crystal, space group, system, theory, remark, magnetization M [μB/atom]
Sr2RhO2S2, "Imm2, #44", +1.5% uniaxial strain along [001], DFT-PBE, -, 0.1
Rb2CoSe2, Ibam, -, DFT-PBE, not the ground state, 0.6